revTPSS predicts that S2 Sb2 Se1 [No. 71] (remark: doubtful: it includes the strain energy of another functional's geometry) has a formation enthalpy of -0.20 eV per atom.
PET-OMat-S (machine-learned potential) predicts that L21 ZrRu2Sn has a formation enthalpy of -0.57 eV per atom.
PET-OMAD-S (machine-learned potential) predicts that Pt1 Se8 Sn2 Ta1 [No. 156] (remark: doubtful: it includes the strain energy of another functional's geometry) has a formation enthalpy of -0.44 eV per atom.
SCAN predicts that MgBi2O6 [P-421m] (remark: doubtful: it includes the strain energy of another functional's geometry) has a formation enthalpy of -1.24 eV per atom.
SevenNet-0 (machine-learned potential) predicts that Ge2 K2 O7 Pb1 Sr1 [No. 143] has a formation enthalpy of -1.85 eV per atom.
DFT (r2SCAN) predicts that Ga1 Gd1 O3 [No. 63] (remark: doubtful: it includes the strain energy of another functional's geometry) has a formation enthalpy of -2.89 eV per atom.
SevenNet-0 (machine-learned potential) predicts that Ag1 Al4 Ni3 [No. 123] has a formation enthalpy of -0.50 eV per atom.
r2SCAN+rVV10 predicts that Cd1 Pb3 Se4 [No. 166] has a formation enthalpy of -0.67 eV per atom.
PET-OMAD-S+D3(BJ) (machine-learned potential) predicts that Br1 C1 Cl1 Y2 [No. 1] has a formation enthalpy of -1.61 eV per atom.
DFT (PBEsol) gives Hg1 S3 Te1 Zn3 [No. 156] a formation enthalpy of -0.49 eV per atom.
GAM gives Hg4 Mg1 S8 Zn3 [No. 156] (remark: doubtful: it includes the strain energy of another functional's geometry) a formation enthalpy of -0.32 eV per atom.
DFT (LDA) predicts that Ba1 Pd2 Sb2 Zr1 [No. 164] (remark: doubtful: it includes the strain energy of another functional's geometry) has a formation enthalpy of -0.91 eV per atom.
DFT (LDA) gives Ga2 Mg3 Pt3 [No. 71] (remark: doubtful: it includes the strain energy of another functional's geometry) a formation enthalpy of -0.67 eV per atom.
DFT (r2SCAN) predicts that Cu2CdPbSeS3 [P1] has a formation enthalpy of -0.43 eV per atom.
PET-OMat-S (machine-learned potential) predicts that Al1 Ca2 Cu3 Sn4 [No. 115] has a formation enthalpy of -0.30 eV per atom.
DFT (r2SCAN) gives Cu4 Nb1 Ru2 Ta1 [No. 25] a formation enthalpy of 0.00 eV per atom.
DFT (PBEsol) predicts that Al1 B2 P4 Sb1 [No. 156] has a formation enthalpy of -0.04 eV per atom.
DFT (PBEsol) predicts that Au6 In1 O8 [No. 225] (remark: doubtful: two programs disagree under PBEsol) has a formation enthalpy of -0.28 eV per atom.
DFT (PBEsol) gives Ag1 Cu3 Mo2 Ti2 [No. 99] a formation enthalpy of 0.12 eV per atom.
DFT (PBEsol) gives GaB2P3 [Imm2] a formation enthalpy of -0.29 eV per atom.
WC gives Ge1 Mo3 Nb3 Pb1 [No. 146] a formation enthalpy of -0.02 eV per atom.
hybrid DFT (HSE06) gives V3AlN2 [P63/mmc] a formation enthalpy of -0.89 eV per atom.
AM05 predicts that Mg3 Se2 Te3 Zn2 [No. 44] (remark: doubtful: it includes the strain energy of another functional's geometry) has a formation enthalpy of -0.69 eV per atom.
r2SCAN-L predicts that In2 Pd1 Rh1 [No. 123] (input structure: variant 1 in space group P4/mmm) has a formation enthalpy of -0.46 eV per atom.